At the PBE+D3(BJ) level, Ba2AlSb (Amm2) (remark: doubtful: it includes the strain energy of another functional's geometry) shows a ΔHf of -0.62 eV atom⁻¹.
According to DFT-PBEsol, the (101) face of Nd2O2Te (I4/mmm, No. 139) (film 3.8 angstroms in thickness) has a net spin moment of 1.20 μB/atom.
According to GLLB-SC, the (010) face of Cd2ZnS2Se (Imm2, No. 44) (film 18.2 angstroms in thickness) has a calculated band gap of 2.57 eV.
At the DFT-PBE level, the (001) surface of Ge4Si (C2/m) (11.0 Å film, hydrogen-capped) shows a valence band maximum below the vacuum level of 4.77 eV.